Sr5Au5Zn2 [C2/m] by r²SCAN => Im ε<sub>inter</sub> at ħω = 0.5 eV 70, Im ε<sub>inter</sub> at ħω = 0.75 eV 46, Im ε<sub>inter</sub> at ħω = 1 eV 34, Im ε<sub>inter</sub> at ħω = 1.25 eV 23, Im ε<sub>inter</sub> at ħω = 1.5 eV 16, Im ε<sub>inter</sub> at ħω = 2 eV 8.6
La2Cu4SnGe3 [P-4m2] by r²SCAN => Im ε<sub>inter</sub> at ħω = 3 eV 14, Im ε<sub>inter</sub> at ħω = 5 eV 7.9
PdPt<sub>5</sub> [Cmmm] by r²SCAN => Im ε<sub>inter</sub> at ħω = 0.5 eV 109, Im ε<sub>inter</sub> at ħω = 0.75 eV 54, Im ε<sub>inter</sub> at ħω = 1 eV 38, Im ε<sub>inter</sub> at ħω = 1.25 eV 28, Im ε<sub>inter</sub> at ħω = 1.5 eV 23, Im ε<sub>inter</sub> at ħω = 2 eV 15
Pd<sub>2</sub>PtSe<sub>6</sub> [C2/m] by r2SCAN+rVV10 => Im ε<sub>inter</sub> at ħω = 3 eV 14, Im ε<sub>inter</sub> at ħω = 5 eV 5.1
Au<sub>6</sub>ZnGe<sub>2</sub> [C2/m] by r²SCAN => Im ε<sub>inter</sub> at ħω = 3 eV 10, Im ε<sub>inter</sub> at ħω = 5 eV 5.3
Li5Au6Sn [Immm] by r²SCAN => Im ε<sub>inter</sub> at ħω = 3 eV 6.5, Im ε<sub>inter</sub> at ħω = 5 eV 3.6
NiPd<sub>5</sub> [P4/mmm] by r²SCAN => Im ε<sub>inter</sub> at ħω = 0.5 eV 112, Im ε<sub>inter</sub> at ħω = 0.75 eV 53, Im ε<sub>inter</sub> at ħω = 1 eV 40, Im ε<sub>inter</sub> at ħω = 1.25 eV 32, Im ε<sub>inter</sub> at ħω = 1.5 eV 28, Im ε<sub>inter</sub> at ħω = 2 eV 18
Hf<sub>3</sub>NiCu<sub>2</sub> [Cmmm] by r²SCAN => Im ε<sub>inter</sub> at ħω = 3 eV 9.7, Im ε<sub>inter</sub> at ħω = 5 eV 10
SrAu2Sn2 [C2/m] by r²SCAN => Im ε<sub>inter</sub> at ħω = 3 eV 13, Im ε<sub>inter</sub> at ħω = 5 eV 5.2
Zr<sub>5</sub>Ru<sub>4</sub>Cu [P4/mmm] by r²SCAN => Im ε<sub>inter</sub> at ħω = 3 eV 17, Im ε<sub>inter</sub> at ħω = 5 eV 14
Zr<sub>2</sub>SiAsS<sub>2</sub> [P-4m2] by r²SCAN => Im ε<sub>inter</sub> at ħω = 0.5 eV 16, Im ε<sub>inter</sub> at ħω = 0.75 eV 10, Im ε<sub>inter</sub> at ħω = 1 eV 11, Im ε<sub>inter</sub> at ħω = 1.25 eV 15, Im ε<sub>inter</sub> at ħω = 1.5 eV 14, Im ε<sub>inter</sub> at ħω = 2 eV 12
Cu2Ga2Al [Pmmn] by r²SCAN => Im ε<sub>inter</sub> at ħω = 3 eV 17, Im ε<sub>inter</sub> at ħω = 5 eV 5.7
NiRhSi [Pnma] by r²SCAN => Im ε<sub>inter</sub> at ħω = 0.5 eV 49, Im ε<sub>inter</sub> at ħω = 0.75 eV 45, Im ε<sub>inter</sub> at ħω = 1 eV 32, Im ε<sub>inter</sub> at ħω = 1.25 eV 22, Im ε<sub>inter</sub> at ħω = 1.5 eV 18, Im ε<sub>inter</sub> at ħω = 2 eV 22
Al<sub>11</sub>S<sub>16</sub> [P-4m2] by r²SCAN => Im ε<sub>inter</sub> at ħω = 3 eV 0.48, Im ε<sub>inter</sub> at ħω = 5 eV 3.5
CaNi<sub>5</sub> [P6/mmm] by r²SCAN => Im ε<sub>inter</sub> at ħω = 3 eV 11, Im ε<sub>inter</sub> at ħω = 5 eV 5.1
Ni<sub>6</sub>Al<sub>2</sub>B [Fm-3m] by r²SCAN => Im ε<sub>inter</sub> at ħω = 0.5 eV 20, Im ε<sub>inter</sub> at ħω = 0.75 eV 49, Im ε<sub>inter</sub> at ħω = 1 eV 66, Im ε<sub>inter</sub> at ħω = 1.25 eV 50, Im ε<sub>inter</sub> at ħω = 1.5 eV 27, Im ε<sub>inter</sub> at ħω = 2 eV 16
Ca<sub>2</sub>AgZn [P2<sub>1</sub>/m] by r²SCAN => Im ε<sub>inter</sub> at ħω = 0.5 eV 68, Im ε<sub>inter</sub> at ħω = 0.75 eV 42, Im ε<sub>inter</sub> at ħω = 1 eV 23, Im ε<sub>inter</sub> at ħω = 1.25 eV 18, Im ε<sub>inter</sub> at ħω = 1.5 eV 13, Im ε<sub>inter</sub> at ħω = 2 eV 8.2
Pd<sub>6</sub>CuAl [P4/mmm] by r²SCAN => Im ε<sub>inter</sub> at ħω = 0.5 eV 87, Im ε<sub>inter</sub> at ħω = 0.75 eV 55, Im ε<sub>inter</sub> at ħω = 1 eV 26, Im ε<sub>inter</sub> at ħω = 1.25 eV 22, Im ε<sub>inter</sub> at ħω = 1.5 eV 23, Im ε<sub>inter</sub> at ħω = 2 eV 18
SrHf<sub>2</sub>S<sub>4</sub> [Cmcm] by r²SCAN => Im ε<sub>inter</sub> at ħω = 0.5 eV 28, Im ε<sub>inter</sub> at ħω = 0.75 eV 16, Im ε<sub>inter</sub> at ħω = 1 eV 6.0, Im ε<sub>inter</sub> at ħω = 1.25 eV 4.5, Im ε<sub>inter</sub> at ħω = 1.5 eV 3.4, Im ε<sub>inter</sub> at ħω = 2 eV 3.9
BiPt<sub>2</sub>Te<sub>2</sub> [P6<sub>3</sub>/mmc] by r2SCAN+rVV10 => Im ε<sub>inter</sub> at ħω = 0.5 eV 61, Im ε<sub>inter</sub> at ħω = 0.75 eV 71, Im ε<sub>inter</sub> at ħω = 1 eV 65, Im ε<sub>inter</sub> at ħω = 1.25 eV 32, Im ε<sub>inter</sub> at ħω = 1.5 eV 23, Im ε<sub>inter</sub> at ħω = 2 eV 22
Ca<sub>2</sub>Pt<sub>2</sub>Si<sub>3</sub> [Cmcm] by r²SCAN => Im ε<sub>inter</sub> at ħω = 0.5 eV 26, Im ε<sub>inter</sub> at ħω = 0.75 eV 16, Im ε<sub>inter</sub> at ħω = 1 eV 17, Im ε<sub>inter</sub> at ħω = 1.25 eV 20, Im ε<sub>inter</sub> at ħω = 1.5 eV 15, Im ε<sub>inter</sub> at ħω = 2 eV 13
LaYPdCu [F-43m] by r²SCAN => Im ε<sub>inter</sub> at ħω = 0.5 eV 92, Im ε<sub>inter</sub> at ħω = 0.75 eV 28, Im ε<sub>inter</sub> at ħω = 1 eV 17, Im ε<sub>inter</sub> at ħω = 1.25 eV 12, Im ε<sub>inter</sub> at ħω = 1.5 eV 7.6, Im ε<sub>inter</sub> at ħω = 2 eV 12
ScRuPdZn [Pmmm] by r²SCAN => Im ε<sub>inter</sub> at ħω = 3 eV 17, Im ε<sub>inter</sub> at ħω = 5 eV 8.0
Ba<sub>2</sub>Ni<sub>2</sub>Ir [R-3m] by r2SCAN+rVV10 => Im ε<sub>inter</sub> at ħω = 3 eV 9.8, Im ε<sub>inter</sub> at ħω = 5 eV 4.2
Y<sub>4</sub>AuAl<sub>12</sub> [Im-3m] by r²SCAN => Im ε<sub>inter</sub> at ħω = 3 eV 18, Im ε<sub>inter</sub> at ħω = 5 eV 7.9
ZrTa<sub>2</sub>B<sub>4</sub> [Immm] by r²SCAN => Im ε<sub>inter</sub> at ħω = 3 eV 15, Im ε<sub>inter</sub> at ħω = 5 eV 11
SrLaZnGa [F-43m] by r²SCAN => Im ε<sub>inter</sub> at ħω = 3 eV 5.0, Im ε<sub>inter</sub> at ħω = 5 eV 5.0
V<sub>4</sub>AlSiC<sub>2</sub> [P-6m2] by r²SCAN => Im ε<sub>inter</sub> at ħω = 0.5 eV 62, Im ε<sub>inter</sub> at ħω = 0.75 eV 25, Im ε<sub>inter</sub> at ħω = 1 eV 24, Im ε<sub>inter</sub> at ħω = 1.25 eV 25, Im ε<sub>inter</sub> at ħω = 1.5 eV 27, Im ε<sub>inter</sub> at ħω = 2 eV 17
TaCoIr<sub>2</sub> [P4/mmm] by r²SCAN => Im ε<sub>inter</sub> at ħω = 0.5 eV 50, Im ε<sub>inter</sub> at ħω = 0.75 eV 57, Im ε<sub>inter</sub> at ħω = 1 eV 40, Im ε<sub>inter</sub> at ħω = 1.25 eV 27, Im ε<sub>inter</sub> at ħω = 1.5 eV 25, Im ε<sub>inter</sub> at ħω = 2 eV 28
YZr4Ir5 [P4/mmm] by r²SCAN => Im ε<sub>inter</sub> at ħω = 3 eV 14, Im ε<sub>inter</sub> at ħω = 5 eV 12
Y<sub>4</sub>PdAg [F-43m] by r²SCAN => Im ε<sub>inter</sub> at ħω = 0.5 eV 71, Im ε<sub>inter</sub> at ħω = 0.75 eV 39, Im ε<sub>inter</sub> at ħω = 1 eV 29, Im ε<sub>inter</sub> at ħω = 1.25 eV 26, Im ε<sub>inter</sub> at ħω = 1.5 eV 23, Im ε<sub>inter</sub> at ħω = 2 eV 20
Ca<sub>3</sub>NiPd [P2<sub>1</sub>/m] by r²SCAN => Im ε<sub>inter</sub> at ħω = 0.5 eV 47, Im ε<sub>inter</sub> at ħω = 0.75 eV 47, Im ε<sub>inter</sub> at ħω = 1 eV 37, Im ε<sub>inter</sub> at ħω = 1.25 eV 27, Im ε<sub>inter</sub> at ħω = 1.5 eV 21, Im ε<sub>inter</sub> at ħω = 2 eV 11